Computed values

amorphous In-Ga-Zn oxide (In:Ga:Zn = 5:1:6), O atom (bonded to 1 In and 3 Zn; 2.59 Å from the defect) at an O vacancy holding one H (charge -1; as H on metal; the missing O was bonded to 1 In, 1 Ga and 2 Zn; nearest metals Ga at 1.5 Å, Zn at 1.9 Å, In at 2.0 Å, Zn at 2.7 Å and Zn at 2.8 Å) by r2SCAN meta-GGA (remark: such values missed their lab check; a learned potential made the glass; it may ionize in a larger cell; metals trap two of the electrons, and in HSE06 such forms are almost never as stable as charge +1) → C_Q(¹⁷O) 3.42 MHz, asymmetry parameter η of the electric field gradient tensor 0.84
interstitial hydrogen close to the interface of o-HfO2(100) with amorphous SiO2, 4.0 Å into the orthorhombic HfO2 from interface 2, bonded to 1 O at charge +1, bonded to 3 Hf at charge -1, Fermi level at the VBM of orthorhombic HfO2, against H2 molecules by r2SCAN meta-GGA (remark: one site in one model; the H stays a proton, with its electrons on the stack's own atoms; not checked against measurements) → defect formation energy in charge state 0 2.50 eV